Computed values

crystal  system  method  remark  peak total electron-impact ionisation cross-section [Å²]  energy of the electron-impact ionisation cross-section maximum [eV]
gaseous Y(EtCp)3  name: tris(ethylcyclopentadienyl)yttrium  binary-encounter-Bethe (BEB) theory on Hartree-Fock orbitals with an ωB97M-V threshold  not checked against measurements; Hartree-Fock's electronic state may differ from DFT's  52.0  74